| Crystal | Space group | System | Method | Remark | Result |
|---|---|---|---|---|---|
| PdPt2Ta3 | P4/mmm, No. 123 | - | DFT-r2SCAN | - | C33 417.3 GPa; C44 146.2 GPa; Poisson's ratio (Hill) 0.305; longitudinal sound velocity v_l (polycrystalline) 4.731 km s⁻¹; polycrystalline transverse sound velocity 2.506 km s⁻¹; elastic Debye temperature θ_D 330.2 K |
| C2Hf2N3Nb3 | C2/m, No. 12 | (100)-oriented surface, 4.6-Å-thick slab | DFT-HSE06 | - | electronic density of states near the Fermi level (within about 0.2 eV) 0.429 states/eV per atom |
| NbO4Zr | C2/m, No. 12 | (001)-oriented surface, 12.8-Å-thick slab | DFT-r2SCAN | - | average nearest-neighbor distance 1.948 Å; separation of the film's two opposite outermost atomic planes 11.01 Å; shortest interatomic distance d_min 1.826 Å |
| Ag2S3Si | Cmc2_1, No. 36 | (100)-oriented surface, 17.1-Å-thick slab | DFT-HSE06 | - | average nearest-neighbor distance 2.244 Å; separation of the film's two opposite outermost atomic planes 15.46 Å; shortest interatomic distance d_min 2.074 Å |
| SrVSi2O7 | P21/m | In substituting for V, 1 in 4 | LDA+U | - | computed largest gap near E_F 1.982 eV; computed highest occupied to lowest unoccupied eigenvalue gap 0.000 eV |
| Al2InP3 | R3, No. 146 | lead incorporated on the aluminum sublattice (site 1 of 2), site fraction 1/16 | DFT-HSE06 | - | ΔE_sub 2.9 eV |
| magnesium heptaboride | C2/m, No. 12 | tin incorporated on the magnesium sublattice (12-fold site), site fraction 1/8 | PBEsol+D3(BJ) | doubtful: it includes the strain energy of another functional's geometry | ΔE_sub 5.2 eV |
| B1 argentous fluoride | - | (001)-oriented surface, 9.8-Å-thick slab | rev-vdW-DF2 | - | ionisation energy 6.5 eV |
| Ba2MgSn6 | P-3m1 | (10-10) surface, 18.0 Å film | MVS | doubtful | electronic density of states near the Fermi level (within about 0.2 eV) 0.252 states/eV per atom |
| Se2SnTe2Ti | P2/m, No. 10 | - | PBEsol+DMFT | - | maximum long-time d-shell magnetic moment in the paramagnetic phase 0.081 μB; largest equal-time local magnetic moment of any d shell 1.476 μB |
| Rh2Ni2AsP | P4mm | Cu substituting for Rh (next to 1 P), 1 in 8 | DFT-PBEsol | - | electronic density of states near the Fermi level (within about 0.4 eV) 0.389 states/eV per atom |
| MoSnTi | I4/mmm, No. 139 | (110)-oriented surface, 4.4-Å-thick slab | SCAN+rVV10 | - | electronic density of states near the Fermi level (within about 0.2 eV) 1.033 states/eV per atom |
| Ba2BiNRh | P4/mmm, No. 123 | boron incorporated on the nitrogen sublattice, site fraction 1/6 | SOGGA | doubtful: it includes the strain energy of another functional's geometry | ΔE_sub 2.7 eV |
| ordered Sn0.8Ge0.2Te | R-3m, No. 166 | (11-20)-oriented surface, 8.8-Å-thick slab | mBEEF | - | conduction band minimum below the vacuum level 4.2 eV |
| NiSn | P6_3/mmc, No. 194 | (11-20)-oriented surface, 13.7-Å-thick slab | DFT-HSE06 | - | work function Φ 4.5 eV |
| CsCl-type BeTi | - | neutral titanium on the beryllium site, in the beryllium-rich limit, using a cell of 64 atoms | BEEF-vdW | doubtful | formation energy 2.1 eV |
| In2Pd | Fddd, No. 70 | - | PET-OMAD-S (machine-learned potential) | - | V/N 20 Å³ per atom |
| CaPd2PAs | I4mm | Bi substituting for As, 1 in 9 | AM05 | doubtful: it includes the strain energy of another functional's geometry | ΔE_sub 1.2 eV |
| PtNi2Si4 | R-3m | - | PET-OMat-S (machine-learned potential) | without LO-TO splitting | highest optical phonon frequency at Γ 365 cm-1 |
| Sr3VSi2O8 | P-3m1 | - | r2SCAN+D3(BJ) | - | maximum local spin moment 2.196 μB |
| ZrNbMo2Cr4C4 | I4mm | - | DFT-HSE06 | - | heat of formation 0.1 eV atom⁻¹ |
| AuMg3Pd2Y3 | P-62m, No. 189 | (10-10)-oriented surface, 6.4-Å-thick slab | DFT-HSE06 | doubtful: it includes the strain energy of another functional's geometry | surface energy per unit area 1.2 J m⁻² |
| americium(IV) oxide | Fm-3m, No. 225 | neutral americium vacancy defect, 24-atom supercell | mBEEF | - | net μ_spin per cell 31 μB; maximum local spin moment 5.088 μB |
| NOTa | C2/m, No. 12 | lead incorporated on the tantalum sublattice (next to 4 N and 2 O), site fraction 1/16 | DFT-r2SCAN | - | net μ_spin per cell 1 μB; maximum local spin moment 0.602 μB |